Calculated properties

* Lu2GeWO8 (I-4): HSE06 net spin moment 0.00 μB/atom